Computed values

rhombohedral Mn4GaSi3 (#146) was studied in r2SCAN, where its magnetic moment equals 1.15 μB per atom. Within r2SCAN, trigonal ordered Hf0.5Zr0.5Fe2 (#164) is found to have a lattice parameter along the a axis of 5.010 Å, a c lattice constant of 8.154 Å, a crystallographic density Dx of 9.238 g/cm^3 and an average distance from each atom to its closest neighbor of 2.633 Å.